Calculations on a (211)-oriented AgGa3 surface [Pm-3m] with r²SCAN yield a specific surface energy of 0.37 J/m². Calculations on CsCuGeSe2Te [P4cc] (temperature: 300) with Boltzmann equation in PET-MAD, on a structure that the potential relaxed and DFT didn't yield a wave-like tunneling fraction of κL at 300 K from the Boltzmann transport equation with a machine learning potential of 39.83 %, a 4ph share of the total scattering rate of heat-carrying phonons at 300 K (phonon BTE with an ML potential) of 12.5 %, a phonon mean-free-path at a normalised accumulated thermal conductivity of 0.5 at 300 K (Peierls–Boltzmann equation, ML interatomic potential) of 5.4 nm, a lattice thermal conductivity along the a axis at 300 K from the Boltzmann transport equation with a machine learning interatomic potential of 0.30 W m⁻¹ K⁻¹, a κL along b at 300 K (BTE, MLIP) of 0.30 W m⁻¹ K⁻¹ and a c-axis lattice thermal conductivity at 300 K from the Boltzmann transport equation with a machine-learned potential of 0.68 W m⁻¹ K⁻¹. Calculations on Ag3Se4Ta [P-43m] (temperature: 900, bands: hse06, carriers: electrons, doping: 19) with strained cells' stresses (r2SCAN+rVV10) yield a longitudinal modulus used as AMSET input of 36 GPa. Calculations on AgAsCa2Ni2O12V2 [P21/c] with r2SCAN+U yield a modulus of rigidity of 42 GPa and an elastic modulus (E) of 111 GPa. Calculations on FeNi2O4 [Imma] with r²SCAN yield a net magnetization of 0.57 μ_B/atom. With r2SCAN+rVV10, we obtain for AgAlGaNaO4 [P21] a V/N of 12.8 Å³ per atom. Calculations on AsCsK [R-3m] with r2SCAN+rVV10 yield a formation energy per atom of -0.51 eV per atom. With r²SCAN, we obtain for RuBe3 [Pnma] a V/N of 9.0 Å³ per atom. With HSEsol, we obtain for ordered Mg0.2Zn0.8Te [I-4] an εs of 9.3. With r²SCAN, we obtain for O20YZr9 [P1] a V/N of 11.6 Å³ per atom. Calculations on KAuH3 [I4/mmm] with r2SCAN+rVV10 yield a bulk modulus B0 of 22 GPa. Calculations on O10Ti2V3 [Pmn21] with r2SCAN+U, with HSE06's ε∞ yield a highest phonon frequency at Γ with the non-analytical term correction of 879 cm^-1 and a maximum principal refractive index n_max of 2.63. Calculations on ordered CsRb1.5K0.5TaO4 [R3] with PBE0 (remark: without LO-TO splitting) yield an ω_max(Γ) of 854 cm^-1. With strained cells' levels (r2SCAN, without spin-orbit coupling), we obtain for B8 MgTe a deformation potential constant for holes of 3.5 eV. With r²SCAN, we obtain for the (221) surface of A15 Ta3Ge [Pm-3n] a specific surface energy of 2.13 J/m². Calculations on Bi2FeO6Sc [P21] with r²SCAN yield a modulus of rigidity of 50 GPa and an elastic modulus (E) of 125 GPa. With r²SCAN, we obtain for a (001)-oriented Ba3O6Sc2 surface [I4/mmm] a valence band maximum below the vacuum level of 4.01 eV. Calculations on 2H-AgCoO2 with r2SCAN+U yield a formation energy per atom of -0.94 eV per atom. Calculations on O6SnTa2 [P2/c] with r²SCAN yield a formation energy per atom of -2.48 eV per atom. Calculations on AlLaO3 [I4/mcm] with r²SCAN yield a formation energy per atom of -3.62 eV per atom. Experimentally, La2Al2O6 (R-3c) has a formation enthalpy of -3588 kJ/mol (298 K). With r²SCAN, we obtain for AlAs4CuSi2 [I-42m] a bulk modulus B0 of 81 GPa. With optB86b-vdW, we obtain for O8PtS2 [P-3] a V/N of 12.5 Å³ per atom. Calculations on BeSe [F-43m] (temperature: 300, grain: 20) with Boltzmann equation in PET-MAD, on a structure that the potential relaxed and DFT didn't yield a MLIP-BTE ⟨κ_lat⟩ at 300 K of 103.67 W m⁻¹ K⁻¹, a κL along the highest-κL direction (BTE, MLIP, 300 K) of 103.67 W m⁻¹ K⁻¹, a smallest principal value of the MLIP-based BTE lattice thermal conductivity tensor at 300 K of 103.67 W m⁻¹ K⁻¹, a lattice thermal conductivity anisotropy ratio κ_max/κ_min at 300 K (BTE, machine-learned potential) of 1.00, a mean phonon thermal conductivity κph at 300 K for isotopically pure material (Boltzmann transport, machine-learned force field) of 244.09 W m⁻¹ K⁻¹ and an average fractional linewidth Γ/ω at T = 300 K from the phonon BTE with an ML potential of 0.18 %. Calculations on Al15Co17 [Fm-3m] (gap: HSE06, wavelength: 248, period: 100, width: 30, height: 150) with Meep, on r2SCAN yield an extinction ratio of the wire-grid polariser at a wavelength of 248 nm of 52.9 dB and a wire-grid polarizer transmittance at 248 nm of 40 %. Calculations on a (001)-oriented Ba4CuGaN4 surface [Cmmm] with r2SCAN+rVV10 yield a specific surface energy of 0.55 J/m². Calculations on Ge2Te3 [R-3] (temperature: 300) with Boltzmann equation in PET-MAD, on a structure that the potential relaxed and DFT didn't yield a MLIP-BTE ⟨κ_lat⟩ at 300 K of 0.96 W m⁻¹ K⁻¹, a κL along the highest-κL direction (BTE, MLIP, 300 K) of 1.29 W m⁻¹ K⁻¹, a smallest principal value of the MLIP-based BTE lattice thermal conductivity tensor at 300 K of 0.30 W m⁻¹ K⁻¹, a lattice thermal conductivity anisotropy ratio κ_max/κ_min at 300 K (BTE, machine-learned potential) of 4.24, a mean phonon thermal conductivity κph at 300 K for isotopically pure material (Boltzmann transport, machine-learned force field) of 0.98 W m⁻¹ K⁻¹ and an average fractional linewidth Γ/ω at T = 300 K from the phonon BTE with an ML potential of 1.79 %. Calculations on Cu3H3Pd4 [R3] with r2SCAN+rVV10 yield a modulus of rigidity of 34 GPa and an elastic modulus (E) of 94 GPa. Calculations on GaSbTeZn [R3m] (temperature: 300) with Boltzmann equation in PET-MAD, on a structure that the potential relaxed and DFT didn't yield a MLIP-BTE ⟨κ_lat⟩ at 300 K of 18.55 W m⁻¹ K⁻¹, a κL along the highest-κL direction (BTE, MLIP, 300 K) of 18.94 W m⁻¹ K⁻¹, a smallest principal value of the MLIP-based BTE lattice thermal conductivity tensor at 300 K of 18.35 W m⁻¹ K⁻¹, a lattice thermal conductivity anisotropy ratio κ_max/κ_min at 300 K (BTE, machine-learned potential) of 1.03, a mean phonon thermal conductivity κph at 300 K for isotopically pure material (Boltzmann transport, machine-learned force field) of 19.10 W m⁻¹ K⁻¹ and an average fractional linewidth Γ/ω at T = 300 K from the phonon BTE with an ML potential of 0.68 %. With r²SCAN, we obtain for AlBe2LiS4 [Pc] a formation energy per atom of -1.31 eV per atom. Calculations on chlorargyrite (AgCl) with r²SCAN yield a bulk modulus B0 of 51 GPa. In the lab, it shows a bulk modulus of 44.2 GPa (single crystal, 298 K, from single-crystal elastic constants). Calculations on BaCuO2 [Cmcm] (start: r²SCAN) with spin-polarised G₀W₀@r2SCAN (with r2SCAN+U's spin-orbit coupling added) yield an Eg (r²SCAN+G₀W₀+SOC) of 1.90 eV, a conduction band edge spin splitting (r2SCAN+G0W0 with SOC) of 0.00 eV and a r2SCAN+G0W0+SOC separation between the conduction band edge and the lowest unoccupied d state of 0.00 eV. With r2SCAN+rVV10, we obtain for Zr2RhPtCuSn2 [R3m] a formation energy per atom of -0.81 eV per atom.